a free-standing (111) film of 5 cation layers cut from rhombohedral (R3) HfO2, indexed on a 5.1 × 5.1 × 5.1 Å cell, with 1 × (OH⁻ added on the positive face and H⁺ added on the negative face) per 44 Å² cell, faces named by its polarization as cut; r2SCAN+rVV10 (remark: not checked against measurements; the film left that phase as it relaxed, and what it became depends on the search); d_1,2 (cation layers numbered from the P+ surface) 2.968 Å; d_2,3 (cation layers numbered from the P+ surface) 2.955 Å; d_3,4 (cation layers numbered from the P+ surface) 2.965 Å; d_4,5 (cation layers numbered from the P+ surface) 2.952 Å